PBEsol run on α-cristobalite SiO2(101) slab bearing 4.9 single silanols (≡Si-OH) per square nanometer of surface, band of the N-C stretch of CH2 bonded to C and N (mixed with the N-C stretch of CH3 bonded to N; one mode per cell) at the reacting site before the step O-Hf(NEtMe)(OH)2* + H2O → O-Hf(OH)3* + HNEtMe (earlier: Hf(NEtMe)4 binds at O-H and loses NEtMe as HNEtMe, then H2O replaces the grafted group's NEtMe with OH, releasing HNEtMe (twice)), 1.6 nm² per periodic cell (remark: not checked against measurements; rough, from few k-points) finished: infrared intensity (per cell, summed over both in-plane directions) = 46 km/mol
r2SCAN+rVV10 run on clean Si(001)-(2×1) surface, band of the bend of SiH bonded to Ge and two Si (2 modes per cell) at the reacting site after the step SiH2Cl2(g) → SiHCl2* + H* (at the two atoms of one dimer (bare Si and bare Ge)), 2.4 nm² per periodic cell (remark: not checked against measurements; the product may have lower forms) finished: infrared intensity (per cell, field normal to the surface) = 0.4 km/mol
PBEsol run on amorphous InGaZnO4 slab bearing 6.9 OH per square nanometer of surface, band of the antisymmetric C-H stretch of CH3 bonded to Si (the higher in wavenumber of 2 such; 3 modes per cell) at the reacting site after the step O-H* + O-SiMe2(NMe2)* → (O)2SiMe2* + HNMe2 (earlier: SiMe2(NMe2)2 binds at O-H and loses NMe2 as HNMe2), 1.2 nm² per periodic cell (remark: not checked against measurements; one small patch, and a learned potential made the glass; the product may have lower forms) finished: infrared intensity (per cell, field normal to the surface) = 0.9 km/mol